{"compound": "amorphous SiO2 with 4.1 OH per nm²", "system": "reaction O-H* + MoO2Cl2 → O-MoO2Cl* + HCl at a full inhibitor layer of butylphosphonic acid (bound by BuPO3H2 + OH* → PC4H10O3* + H2O; 3.4 per nm²), less one molecule per cell,, 1.45 nm² cell, gas at 10 Pa", "method": "transition-state theory on ωB97M-V//r²SCAN+rVV10", "remark": "not checked against measurements; an unconfirmed saddle; one patch of a glass that a learned potential made; the slab has a lower form; with estimated vibrations", "base-10 logarithm of the unimolecular rate constant from the adsorbed state in s⁻¹ at 400 °C": 5.1}
{"compound": "amorphous HfO2 with 6.7 OH per nm²", "system": "reaction Hf(NEtMe)4 → HfC12H32N4(H)* (in which the surface's O-H bond parts, with what it took from the surface in brackets; Hf(NEtMe)4 = tetrakis(ethylmethylamido)hafnium) at a full inhibitor layer of butanethiol (bound by BuSH + OH* → C4H9S* + H2O; 3.3 per nm²), less one molecule per cell,, 1.19 nm² cell, gas at 10 Pa", "method": "transition-state theory on HSE06-D3(BJ)//r²SCAN+rVV10", "remark": "not checked against measurements; from a constrained structure, not a true saddle; one patch of a glass that a learned potential made; with estimated vibrations", "base-10 logarithm of the unimolecular rate constant from the adsorbed state in s⁻¹ at 250 °C": 8.2}
{"compound": "amorphous Si3N4 with 4.3×10¹⁴ cm⁻² NH2 and 4.3×10¹⁴ cm⁻² NH", "system": "reaction BuSH → SBu* + H* (by S-H scission, opening one of the surface's Si-N bonds; BuSH = butanethiol), 1.16 nm² cell, gas at 10 Pa", "method": "transition-state theory on rev-vdW-DF2//r²SCAN+rVV10", "remark": "this method missed its lab check on sticking probabilities; its edge-sharing tetrahedra may be unusually reactive; one patch of a glass that a learned potential made; the slab has a lower form; with estimated vibrations", "base-10 logarithm of the unimolecular rate constant from the adsorbed state in s⁻¹ at 250 °C": 4.5}